Simulation summary

When Sr3Co2IrO9 (space group C2) is calculated with r2SCAN+U, the volume per atom is 12.1 Å³/atom.